Calculated properties

[PW6B95-D3(BJ) on a saddle from the learned potential OrbMol-v2] exchange reaction HfI4(g) + Zn(C2H5)2(g) → Hf(C2H5)I3(g) + Zn(C2H5)I(g) (remark: not checked against measurements; DFT didn't confirm this saddle): relative electronic energy ΔE of the singlet TS (separated reactants as zero) = -51.2 kJ mol⁻¹
[PBE0-D3(BJ) on a saddle from the learned potential OrbMol-v2] the gas-phase oxidative addition TaHCp2 + Si2H6 → TaH(SiH3)2Cp2 (remark: not checked against measurements; DFT didn't confirm this saddle; strong spin-orbit coupling is left out): transition-state electronic energy relative to the separated reactants, triplet path = 86.6 kJ mol⁻¹
[PW6B95-D3(BJ) on a saddle from the learned potential OrbMol-v2] gas-phase silylation TaH3Cp2 + SiH4 → TaH2(SiH3)Cp2 + H2 (remark: not checked against measurements; DFT didn't confirm this saddle): relative electronic energy ΔE of the singlet TS (separated reactants as zero) = 121.2 kJ mol⁻¹
[PW6B95-D3(BJ) on a saddle from the learned potential OrbMol-v2] formation of W(CH2)(CH3)5 and HCl from W(CH3)6 and a free Cl atom via gas-phase abstraction (remark: not checked against measurements; DFT didn't confirm this saddle): ΔEel(TS) vs. isolated reactants for the S = 1/2 path = -35.5 kJ mol⁻¹
[r2SCAN-D4 on a saddle from the learned potential OrbMol-v2] oxidative addition reaction Cu(acac)(g) + HCl(g) → CuH(acac)Cl(g), acac: acetylacetonate (remark: not checked against measurements; DFT didn't confirm this saddle): transition-state electronic energy relative to the separated reactants, triplet path = 122.7 kJ mol⁻¹
[ωB97M-V on a saddle from the learned potential OrbMol-v2] the gas-phase oxidative addition CuCp + CH4 → CuH(CH3)Cp (remark: not checked against measurements; DFT didn't confirm this saddle): transition-state electronic energy relative to the separated reactants, triplet path = 320.1 kJ mol⁻¹
[PBE0-D3(BJ) on a saddle from the learned potential OrbMol-v2] gas-phase ligand exchange VOCl3 + Al(N(CH3)2)3 → VO(N(CH3)2)Cl2 + Al(N(CH3)2)2Cl (remark: not checked against measurements; DFT didn't confirm this saddle): zero-point-exclusive TS energy relative to the reactants at infinite separation (S = 0 path, elementary step 2 of 2) = -122.3 kJ mol⁻¹
[PW6B95-D3(BJ) on a saddle from the learned potential OrbMol-v2] exchange reaction PtF6(g) + SiCl4(g) → PtClF5(g) + SiCl3F(g) (remark: not checked against measurements; DFT didn't confirm this saddle; strong spin-orbit coupling is left out): transition-state electronic energy relative to the separated reactants, triplet path, step 1 of 2 = -44.6 kJ mol⁻¹
[PBE0-D3(BJ) on a saddle from the learned potential OrbMol-v2] gas-phase addition of HI to CrO2Cl2 to form CrO(OH)Cl2I (remark: not checked against measurements; DFT didn't confirm this saddle): relative electronic energy ΔE of the singlet TS (separated reactants as zero) = 4.9 kJ mol⁻¹
[PBE0-D3(BJ) on a saddle from the learned potential OrbMol-v2] the gas-phase protolysis Rh(C2H4)2(acac) + HI → Rh(C2H4)2I + Hacac, Hacac: acetylacetone (enol), acac: acetylacetonate (remark: not checked against measurements; DFT didn't confirm this saddle): relative electronic energy ΔE of the singlet TS (separated reactants as zero) = 3.5 kJ mol⁻¹
[PBE0-D3(BJ) on a saddle from the learned potential OrbMol-v2] gas-phase oxidative addition Ir(C2H4)Cp + N2H4 → Ir(C2H4)(NH2)2Cp (remark: not checked against measurements; DFT didn't confirm this saddle): relative electronic energy ΔE of the singlet TS (separated reactants as zero) = 47.9 kJ mol⁻¹
[ωB97M-V on a saddle from the learned potential OrbMol-v2] gas-phase conversion of Si(OCH3)4 to SiCl(OCH3)3 via protonolysis by HCl with release of CH3OH (remark: not checked against measurements; DFT didn't confirm this saddle): relative electronic energy ΔE of the singlet TS (separated reactants as zero) = 52.3 kJ mol⁻¹
[r2SCAN-D4 on a saddle from the learned potential OrbMol-v2] the gas-phase oxidative addition Ir(CH2CHCH2)(CO)3 + SiH4 → IrH(CH2CHCH2)(SiH3)(CO)3 (remark: not checked against measurements; DFT didn't confirm this saddle): relative electronic energy ΔE of the singlet TS (separated reactants as zero) = 40.7 kJ mol⁻¹
[PW6B95-D3(BJ) on a saddle from the learned potential OrbMol-v2] exchange reaction VCl4(g) + Zn(C2H5)2(g) → V(C2H5)Cl3(g) + Zn(C2H5)Cl(g) (remark: not checked against measurements; DFT didn't confirm this saddle): ΔEel(TS) vs. isolated reactants for the S = 1/2 path = -21.0 kJ mol⁻¹
[r2SCAN-D4 on a saddle from the learned potential OrbMol-v2] exchange reaction Rh(CH3)3F3(g) + Al(CH3)3(g) → Rh(CH3)4F2(g) + Al(CH3)2F(g) (remark: not checked against measurements; DFT didn't confirm this saddle; a species has a lower, rearranged form): transition-state electronic energy relative to the separated reactants (doublet path, step 1 of 2) = -191.6 kJ/mol, transition-state electronic energy relative to the separated reactants (doublet path, step 2 of 2) = -286.2 kJ/mol
[ωB97M-V on a saddle from the learned potential OrbMol-v2] the gas-phase oxidative addition NbHCp2 + HI → NbH2Cp2I (remark: not checked against measurements; DFT didn't confirm this saddle): transition-state electronic energy relative to the separated reactants, triplet path = 118.7 kJ mol⁻¹
[PW6B95-D3(BJ) on a saddle from the learned potential OrbMol-v2] exchange reaction IrHF5(g) + BH3(g) → IrH2F4(g) + BH2F(g) (remark: not checked against measurements; DFT didn't confirm this saddle; strong spin-orbit coupling is left out): ΔEel(TS) vs. isolated reactants for the S = 1/2 path = 29.4 kJ mol⁻¹
[PW6B95-D3(BJ) on a saddle from the learned potential OrbMol-v2] gas-phase oxidative addition Ir(EtCp)(CO) + NH3 → IrH(EtCp)(NH2)(CO) (remark: not checked against measurements; DFT didn't confirm this saddle; strong spin-orbit coupling is left out): transition-state electronic energy relative to the separated reactants, triplet path = 151.5 kJ mol⁻¹
[PBE0-D3(BJ) on a saddle from the learned potential OrbMol-v2] bimolecular gas-phase insertion step SiCl2 + IrH(CO)4 → Ir(SiHCl2)(CO)4 (remark: not checked against measurements; DFT didn't confirm this saddle): relative electronic energy ΔE of the singlet TS (separated reactants as zero) = 95.9 kJ mol⁻¹
[ωB97M-V on a saddle from the learned potential OrbMol-v2] oxidative addition reaction MoBr4 + HI → MoHBr4I in the gas phase (remark: not checked against measurements; DFT didn't confirm this saddle): relative electronic energy ΔE of the singlet TS (separated reactants as zero) = 131.8 kJ mol⁻¹, transition-state electronic energy relative to the separated reactants, triplet path = 148.5 kJ mol⁻¹
[ωB97M-V on a saddle from the learned potential OrbMol-v2] gas-phase reaction Ru(C2H5)Cp(CO)2 + HOSiH2OSiH2OH → Ru(OSiH2OSiH2OH)Cp(CO)2 + C2H6, path: proton relay through the neighboring OH; second reactant: a molecular model of a pair of neighbouring silanols; surface modeled: silica (remark: not checked against measurements; DFT didn't confirm this saddle; the direct proton transfer may be lower): zero-point-exclusive TS energy relative to the reactants at infinite separation (S = 0 path, elementary step 2 of 2) = 131.2 kJ mol⁻¹
[PBE0-D3(BJ) on a saddle from the learned potential OrbMol-v2] exchange reaction Mo(CH2CHCH2)4(g) + Zn(C2H5)2(g) → Mo(CH2CHCH2)3(C2H5)(g) + Zn(CH2CHCH2)(C2H5)(g) (remark: not checked against measurements; DFT didn't confirm this saddle): relative electronic energy ΔE of the singlet TS (separated reactants as zero) = 117.6 kJ mol⁻¹
[PBE0-D3(BJ) on a saddle from the learned potential OrbMol-v2] gas-phase ligand exchange Pt(CH3)2(cod) + Al(N(CH3)2)3 → Pt(N(CH3)2)(CH3)(cod) + Al(N(CH3)2)2(CH3), cod: 1,5-cyclooctadiene (remark: not checked against measurements; DFT didn't confirm this saddle): relative electronic energy ΔE of the singlet TS (separated reactants as zero) = -4.7 kJ mol⁻¹